Relaxed structures from a DFT study of these cases:
- an As vacancy with added 2 F near the interface of Al2O3 on As-terminated GaAs(001)
- an As vacancy near the interface of Al2O3 on As-terminated GaAs(001)

They can include metastable forms and reference structures, such as a clean host or a free molecule. Learned potentials proposed many of the starting structures, and made any amorphous part.

A periodic cell (Al56As55F2Ga48H4O78, net moment 1 μB), relaxed in HSE06:
243
Lattice="11.3358 0 0 0 11.3358 0 -0.0883 -0.3394 31.3893" pbc="T T T"
As 9.66 3.434 0.035
As 3.662 3.506 0.265
As 1.115 6.504 0.255
As 7.558 7.262 0.279
As 1.098 0.491 0.422
As 10.33 10.065 0.492
H 0.064 5.452 0.559
As 4.945 10.149 0.733
As 6.626 0.586 0.904
Ga 8.618 5.264 1.357
Ga 11.29 2.499 1.541
Ga 5.453 2.682 1.718
Ga 2.755 5.291 1.661
Ga 0.024 8.144 1.712
Ga 5.964 8.173 1.857
Ga 2.9 11.079 1.866
Ga 8.64 10.918 2.021
As 7.142 3.97 2.98
As 4.291 6.749 3.025
As 1.381 3.863 3.125
As 9.905 6.694 3.068
As 10.011 1.168 3.229
As 1.515 9.508 3.167
As 4.248 1.188 3.294
As 7.207 9.545 3.428
Ga 8.505 2.571 4.523
Ga 0.002 5.324 4.505
Ga 5.718 5.335 4.45
Ga 0.085 10.986 4.549
Ga 2.793 2.563 4.641
Ga 2.914 8.104 4.56
Ga 5.701 11.048 4.647
Ga 8.632 8.055 4.666
As 1.448 1.068 6.028
As 7.153 1.131 6.004
As 9.93 3.948 5.987
As 4.311 3.962 5.971
As 1.461 6.71 5.966
As 7.106 6.696 5.998
As 4.279 9.576 6
As 10.023 9.571 6.007
Ga 0.019 2.51 7.378
Ga 5.714 2.531 7.39
Ga 2.89 5.343 7.394
Ga 8.531 5.327 7.425
Ga 0.097 8.163 7.396
Ga 5.725 8.17 7.376
Ga 2.882 11 7.425
Ga 8.579 11.012 7.383
As 4.315 1.1 8.825
As 9.98 1.096 8.832
As 1.466 3.91 8.805
As 4.308 6.77 8.812
As 9.971 6.772 8.81
As 7.14 9.593 8.8
As 7.129 3.912 8.851
As 1.478 9.579 8.853
Ga 2.891 2.513 10.229
Ga 8.576 2.515 10.241
Ga 0.055 5.348 10.193
Ga 5.708 5.347 10.217
Ga 2.913 8.174 10.235
Ga 8.554 8.189 10.216
Ga 0.064 11.018 10.241
Ga 5.735 11.01 10.222
As 7.176 1.079 11.647
As 1.496 6.732 11.63
As 7.139 6.745 11.643
As 1.505 1.084 11.665
As 4.292 3.966 11.661
As 9.976 3.978 11.654
As 4.311 9.597 11.663
As 9.951 9.608 11.651
Ga 5.766 2.543 12.983
Ga 0.098 2.566 13
Ga 5.704 8.13 13.025
Ga 0.067 8.164 12.968
Ga 2.858 5.341 13.122
Ga 8.559 5.389 13.097
Ga 2.923 11.01 13.111
Ga 8.571 11.025 13.112
As 4.417 1.145 14.426
As 10.02 1.207 14.427
As 1.404 9.564 14.445
As 1.485 3.87 14.54
As 7.18 3.892 14.515
As 10.07 6.776 14.482
As 7.059 9.549 14.485
As 4.257 6.85 14.564
Ga 5.342 4.979 15.634
Ga 8.871 8.505 15.706
Ga 0.191 -0.128 15.806
Ga 2.969 2.437 15.914
Ga 5.789 11.091 15.917
Ga 8.611 2.484 16.004
Ga 0.069 5.268 15.975
Ga 2.696 8.184 16.01
As 3.752 10.238 17.154
As 9.567 10.371 17.163
As 1.957 0.66 17.337
F 8.708 7.232 17.329
As 7.624 0.614 17.402
H 5.406 2.842 17.502
As 10.05 3.799 17.462
As 4.282 3.886 17.46
As 1.487 6.603 17.471
H 0.394 7.634 17.719
Al 8.934 5.757 18.184
F 7.152 5.885 18.631
Al 9.911 9.876 19.527
Al 4.145 10.33 19.559
O 9.531 6.095 19.786
O 10.808 8.35 19.95
O 5.273 0.395 20.083
O 8.261 10.127 20.149
O 4.911 8.945 20.211
O 2.438 10.441 20.171
O 2.238 7.553 20.301
Al 7.15 0.146 20.415
O 2.613 2.001 20.374
Al 6.941 6.202 20.358
Al 1.151 9.104 20.418
O -0.044 10.681 20.426
Al 1.36 0.611 20.522
O 5.155 6.176 20.523
O 8.079 1.699 20.594
O 0.135 1.996 20.625
O 5.34 3.251 20.583
Al 4.329 1.8 20.691
O 0.236 4.685 20.671
Al 4.031 7.586 20.701
O 2.731 4.672 20.786
Al 1.496 5.954 20.753
O 7.732 4.694 20.883
O 7.764 7.623 20.925
Al 1.404 3.31 21.004
Al 9.765 4.806 21.044
Al 9.606 7.465 21.046
Al 7.062 3.115 21.083
Al 9.865 1.686 21.319
Al 4.433 4.703 21.255
Al 7.757 9.192 21.87
O 9.545 3.275 22.096
O 9.535 8.967 22.151
O 0.98 9.074 22.182
O 7.144 10.912 22.185
O 9.792 6.111 22.265
O 1.611 0.631 22.372
Al 10.865 10.176 22.446
O 10.019 0.422 22.497
O 4.312 1.592 22.451
O 1.299 6.374 22.508
O 3.744 7.668 22.45
O 6.885 2.762 22.808
O 1.376 3.453 22.933
O 4.729 4.744 22.912
Al 2.052 7.926 22.993
Al 3.228 0.325 23.09
O 3.946 10.174 23.083
O 6.613 8.525 23.192
Al 4.863 8.783 23.275
Al 8.495 3.025 23.53
Al 1.257 1.83 23.683
Al 5.401 2.279 23.66
Al 1.257 5.097 23.738
Al 7.518 0.158 23.83
Al 9.506 5.934 23.985
O 11.167 10.372 24.226
O 8.59 1.511 24.341
O 8.447 4.509 24.405
O 5.98 0.763 24.48
O 8.7 7.393 24.478
O 2.661 1.114 24.563
Al 4.539 5.045 24.625
O 8.646 10.379 24.638
Al 10.001 0.395 24.709
O 11.221 1.805 24.724
O 11.059 5.371 24.708
O 2.682 5.588 24.656
O 1.996 8.469 24.667
O 4.862 3.275 24.949
Al 6.663 7.66 24.855
O 4.876 8.237 24.956
O 6.246 5.931 25.074
Al 9.064 8.846 25.414
Al 0.724 9.495 25.414
Al 3.418 8.97 25.815
Al 7.458 4.907 25.883
Al 5.568 0.254 26.135
O 4.18 10.547 26.069
Al 2.799 0.519 26.263
O 7.503 8.498 26.289
O 10.684 8.732 26.32
Al 2.693 5.996 26.436
O 1.839 10.33 26.408
Al -0.071 1.959 26.538
O 4.122 5.009 26.498
O 10.25 0.475 26.592
Al 10.79 5.115 26.555
O 8.96 5.625 26.634
Al 4.696 3.355 26.739
O 1.68 1.883 26.844
O 4.449 1.49 26.863
O 6.987 -0.006 26.998
O 10.553 3.464 27.028
O 6.522 3.797 26.952
O 1.101 5.589 27.015
O 3.12 7.659 26.98
Al 7.652 8.38 28.014
Al 11.074 8.675 28.164
Al 10.289 0.259 28.376
O 3.72 3.136 28.428
Al 8.8 5.654 28.422
O 7.372 6.71 28.487
Al 1.745 2.361 28.587
O 9.345 8.586 28.627
Al 6.928 0.118 28.712
O 11.182 1.745 28.699
Al 6.782 3.562 28.734
O 10.52 5.51 28.679
O 1.013 7.614 28.713
O 0.187 10.318 28.725
Al 4.434 1.389 28.774
Al 2.939 7.702 28.779
O 8.435 4.027 28.9
Al 1.02 5.732 28.949
O 5.129 -0.238 29.027
O 2.664 0.86 29.007
O 6.217 1.924 29.001
Al 10.529 3.524 29.08
O 2.888 5.883 29.062
O 8.751 -0.056 29.183
O 1.044 3.874 29.164
O 7.008 9.479 29.246
O 4.812 7.752 29.302
O 5.628 4.837 29.373
O 2.956 9.415 29.397
Al 3.881 4.482 29.633
Al 1.772 10.738 29.592
Al 4.797 9.515 29.734
Al 6.071 6.535 29.753
Al 8.691 9.631 30.052
H 6.917 0.447 30.843
